Calculations on a Si vacancy near the HfO₂/Si(001) interface (3.0 Å into the Si from interface 2, the lower (001) face of Si against HfO2, at a site bonded to 4 Si) with HSE06 (remark: one site in one model; a nearby site is lower; a lower state of another sort isn't counted; not converged with the cell's size; this method missed its lab check) yield a +2/+1 trap level above the silicon valence band edge of 0.00 eV, a depth of the (+2/+1) transition level below the Si conduction band edge of 1.13 eV, a (+2/+1) charge transition level above the VBM of amorphous HfO₂ of 2.83 eV and an E_CBM(a-HfO₂) − ε(+2/+1) of 2.72 eV.
Calculations on O-vacancy defect near the interface between Al₂O₃ and Si(001) (depth 5.3 Å in a-Al₂O₃ from interface 2, the lower face of Si(001), with 3 Al nearest neighbours) with HISS (remark: one site in one model; one charge is only metastable; includes a wider rearrangement of the stack; not converged with the cell's size; a lower structure may be missing; the same calculation in HSE06 missed its lab check) yield a +2/+1 trap level above the silicon valence band edge of 1.51 eV.
Calculations on an N dangling bond (backed by two Si) near the interface of Si₃N₄ on Si(001) (3.3 Å into the a-Si₃N₄ from interface 2) with HSE06 (remark: one site in one model; one charge is only metastable; this method missed its lab check) yield a 0/-1 trap level above the silicon valence band edge of -0.31 eV.
Calculations on interstitial hydrogen near the interface between Si₂N₂O and Si(001) (1.0 Å into Si, measured from interface 1, 1 Si bonds (q = +1), 1 Si bonds (q = -1)) with TASK (remark: one site in one model; a metastable level in HSE06; its depth differs with its charge; the same calculation in HSE06 missed its lab check) yield a 0/-1 trap level above the silicon valence band edge of 0.61 eV.
Calculations on interstitial Si near the interface of Si4O5N2 on Si(001) (1.6 Å into the Si from interface 1, bonded to 1 N + 1 O + 1 Si at charge +2, bonded to 2 Si at charge -1) with TASK (remark: one site in one model; a metastable level in HSE06; the defect moves or rebonds away from this site; its depth differs with its charge; the same calculation in HSE06 missed its lab check) yield a +2/+1 trap level above the silicon valence band edge of 0.06 eV.
Calculations on a Si vacancy near the SiO₂/Si(111) interface (d = 4.9 Å into Si from interface 1, 4 bonded Si neighbours) with r2SCAN (remark: one site in one model; one charge is only metastable; a nearby site is lower; a lower state of another sort isn't counted; the same calculation in HSE06 missed its lab check) yield a +1/0 trap level above the silicon valence band edge of -0.14 eV.
Calculations on interstitial H near the interface of HfO2/SiO2 on Si(001) (model 2) (0.6 Å into the Si from interface 4, the lower (001) face of Si against SiO2, bonded to 1 O at charge +1, bonded to 1 Hf + 1 Si at charge -1) with TASK (remark: one site in one model; its depth differs with its charge; the same calculation in HSE06 missed its lab check) yield a +1/-1 trap level above the silicon valence band edge of 0.58 eV.